DFT results

At the DFT (r2SCAN) level, a pair made of a substitutional Be impurity at the Al site and a substitutional Ca impurity at the Al site (BeAl–CaAl) in wurtzite aluminium nitride (P63mc, no. 186) (lowest-energy structure taken separately for each charge) (remark: not checked against measurements) shows a lowest principal value of the elastic dipole (positive if it expands the crystal) (charge -1, Fermi level at the valence band top) of 1.8 eV, a middle principal value of the elastic dipole (positive if it expands the crystal) (charge -1, Fermi level at the valence band top) of 12.8 eV and a highest principal value of the elastic dipole (positive if it expands the crystal) (charge -1, Fermi level at the valence band top) of 15.4 eV.
At the hybrid DFT (HSE06) level, a Ni interstitial defect (Ni_i) in zircon-type hafnium(IV) silicate (at the global minimum of its migration energy profile) (remark: the supercell may bias an open shell's anisotropy; not checked against measurements) shows a lowest principal value of the elastic dipole (positive if it expands the crystal) (charge +2, Fermi level at the valence band top) of 6.9 eV, a middle principal value of the elastic dipole (positive if it expands the crystal) (charge +2, Fermi level at the valence band top) of 7.9 eV and a highest principal value of the elastic dipole (positive if it expands the crystal) (charge +2, Fermi level at the valence band top) of 16.8 eV.
At the hybrid DFT (HSE06) level, a pair made of a substitutional N impurity at the As site and an As-site vacancy (NAs–VAs) in zinc blende aluminium arsenide (at the global minimum of its migration energy profile) (remark: not checked against measurements) shows a lowest principal value of the elastic dipole (positive if it expands the crystal) (charge -1, Fermi level at the valence band top) of -33.2 eV, a middle principal value of the elastic dipole (positive if it expands the crystal) (charge -1, Fermi level at the valence band top) of -31.2 eV and a highest principal value of the elastic dipole (positive if it expands the crystal) (charge -1, Fermi level at the valence band top) of -17.7 eV.
According to hybrid DFT (HSE06), Y on Hf's site next to a vacancy of O in monoclinic HfO2 (P21/c) (in its lowest form at each charge) (remark: not checked against measurements) has a lowest principal value of the elastic dipole (positive if it expands the crystal) (charge -1, Fermi level at the valence band top) of 1.9 eV, a middle principal value of the elastic dipole (positive if it expands the crystal) (charge -1, Fermi level at the valence band top) of 5.0 eV and a highest principal value of the elastic dipole (positive if it expands the crystal) (charge -1, Fermi level at the valence band top) of 10.8 eV.
According to DFT (r2SCAN), a pair made of a substitutional C impurity at the Si site and a substitutional Mg impurity at the Si site (CSi–MgSi) in low quartz (silicon(IV) oxide) (lowest-energy structure taken separately for each charge) (remark: depends on the cell's size; not checked against measurements) has a lowest principal value of the elastic dipole (positive if it expands the crystal) (charge 0) of -15.6 eV, a middle principal value of the elastic dipole (positive if it expands the crystal) (charge 0) of 3.2 eV and a highest principal value of the elastic dipole (positive if it expands the crystal) (charge 0) of 9.0 eV.
At the DFT (r2SCAN) level, Zr on La's site next to interstitial O in hexagonal La2O3 (P-3m1) (in its lowest form at each charge) (remark: not checked against measurements) shows a lowest principal value of the elastic dipole (positive if it expands the crystal) (charge +1, Fermi level at the valence band top) of -4.1 eV, a middle principal value of the elastic dipole (positive if it expands the crystal) (charge +1, Fermi level at the valence band top) of -1.1 eV and a highest principal value of the elastic dipole (positive if it expands the crystal) (charge +1, Fermi level at the valence band top) of 8.4 eV.
According to hybrid DFT (HSE06), a Cu interstitial defect (Cu_i) in α-quartz germanium(IV) oxide (P3121, no. 152) (at the global minimum of its migration energy profile) (remark: a rival form or path lies close; the supercell may bias an open shell's anisotropy; not checked against measurements) has a lowest principal value of the elastic dipole (positive if it expands the crystal) (charge +2, Fermi level at the valence band top) of -1.4 eV, a middle principal value of the elastic dipole (positive if it expands the crystal) (charge +2, Fermi level at the valence band top) of -0.6 eV and a highest principal value of the elastic dipole (positive if it expands the crystal) (charge +2, Fermi level at the valence band top) of 3.9 eV.
According to hybrid DFT (HSE06), Cl on O's site next to Zr on Al's site in alpha-Al2O3 (R-3c) (in its lowest form at each charge) (remark: the supercell may bias an open shell's anisotropy; not checked against measurements) has a lowest principal value of the elastic dipole (positive if it expands the crystal) (charge +1, Fermi level at the valence band top) of 28.1 eV, a middle principal value of the elastic dipole (positive if it expands the crystal) (charge +1, Fermi level at the valence band top) of 36.6 eV and a highest principal value of the elastic dipole (positive if it expands the crystal) (charge +1, Fermi level at the valence band top) of 42.9 eV.
At the DD-r2SCAN level, Al on Mg's site next to Ga on Mg's site in MgO (Fm-3m) (in its lowest form at each charge) (remark: the pair may not be bound; not checked against measurements) shows a lowest principal value of the elastic dipole (positive if it expands the crystal) (charge +2, Fermi level at the valence band top) of -3.5 eV, a middle principal value of the elastic dipole (positive if it expands the crystal) (charge +2, Fermi level at the valence band top) of -3.3 eV and a highest principal value of the elastic dipole (positive if it expands the crystal) (charge +2, Fermi level at the valence band top) of -2.3 eV.
According to DD-r2SCAN, a pair made of substitutional Sb and a lattice vacancy (SbSi–VSi) in diamond cubic elemental silicon (Fd-3m, no. 227) (lowest-energy structure taken separately for each charge) (remark: the spin is unsure) has a lowest principal value of the elastic dipole (positive if it expands the crystal) (charge 0) of -16.3 eV, a middle principal value of the elastic dipole (positive if it expands the crystal) (charge 0) of -0.3 eV and a highest principal value of the elastic dipole (positive if it expands the crystal) (charge 0) of 3.8 eV.
According to DD-r2SCAN, Sb on Ge's site next to a vacancy of Ge in diamond-cubic Ge (Fd-3m) (in its lowest form at each charge) (remark: the spin is unsure) has a lowest principal value of the elastic dipole (positive if it expands the crystal) (charge -1, Fermi level at the valence band top) of -5.9 eV, a middle principal value of the elastic dipole (positive if it expands the crystal) (charge -1, Fermi level at the valence band top) of -5.9 eV and a highest principal value of the elastic dipole (positive if it expands the crystal) (charge -1, Fermi level at the valence band top) of 0.7 eV.
According to DD-r2SCAN, a pair made of a substitutional Ag impurity at the Zn site and a substitutional Al impurity at the Zn site (AgZn–AlZn) in wurtzite zinc monoxide (lowest-energy structure taken separately for each charge) (remark: not checked against measurements) has a lowest principal value of the elastic dipole (positive if it expands the crystal) (charge +1, Fermi level at the valence band top) of 0.3 eV, a middle principal value of the elastic dipole (positive if it expands the crystal) (charge +1, Fermi level at the valence band top) of 4.2 eV and a highest principal value of the elastic dipole (positive if it expands the crystal) (charge +1, Fermi level at the valence band top) of 7.6 eV.
According to hybrid DFT (HSE06), a pair made of a substitutional Ga impurity at the Sc site and a Sc-site vacancy (GaSc–VSc) in cubic scandium sesquioxide (Ia-3, no. 206) (at the global minimum of its migration energy profile) (remark: a rival form or path lies close; not checked against measurements) has a lowest principal value of the elastic dipole (positive if it expands the crystal) (charge -3, Fermi level at the valence band top) of 4.8 eV, a middle principal value of the elastic dipole (positive if it expands the crystal) (charge -3, Fermi level at the valence band top) of 5.5 eV and a highest principal value of the elastic dipole (positive if it expands the crystal) (charge -3, Fermi level at the valence band top) of 10.9 eV.
At the hybrid DFT (HSE06) level, a pair made of a substitutional Zn impurity at the Ga site and a substitutional Zr impurity at the Ga site (ZnGa–ZrGa) in β-gallium sesquioxide (C2/m, no. 12) (lowest-energy structure taken separately for each charge) (remark: the supercell may bias an open shell's anisotropy; not checked against measurements) shows a lowest principal value of the elastic dipole (positive if it expands the crystal) (charge +1, Fermi level at the valence band top) of 9.6 eV, a middle principal value of the elastic dipole (positive if it expands the crystal) (charge +1, Fermi level at the valence band top) of 15.2 eV and a highest principal value of the elastic dipole (positive if it expands the crystal) (charge +1, Fermi level at the valence band top) of 15.7 eV.
According to DFT (r2SCAN), a pair made of a substitutional B impurity at the Be site and a H interstitial defect (B_Be–H_i) in wurtzite beryllium monoxide (P63mc, no. 186) (lowest-energy structure taken separately for each charge) (remark: not checked against measurements) has a lowest principal value of the elastic dipole (positive if it expands the crystal) (charge 0) of 2.7 eV, a middle principal value of the elastic dipole (positive if it expands the crystal) (charge 0) of 3.7 eV and a highest principal value of the elastic dipole (positive if it expands the crystal) (charge 0) of 11.6 eV.
At the RPBE level, a pair made of substitutional Co and a lattice vacancy (CoTa–VTa) in body-centered cubic elemental tantalum (at the global minimum of its migration energy profile) (remark: the same calculation in PBEsol missed its lab check) shows a lowest principal value of the elastic dipole (positive if it expands the crystal) of -19.4 eV, a middle principal value of the elastic dipole (positive if it expands the crystal) of -19.4 eV and a highest principal value of the elastic dipole (positive if it expands the crystal) of -19.1 eV.